Calculated properties

crystal; symmetry; system; functional; result
Pd₅Cu₂(100); C2/m, no. 12; 16.4 Å thin film; GGA-PBE; density of states within about 0.2 eV of the Fermi level 1.290 states/eV per atom
skippenite (Bi₂Se₂Te); -; freestanding sheet, 1-layer-thick film; PBE+D3(BJ); cleavage energy 0.4 J/m²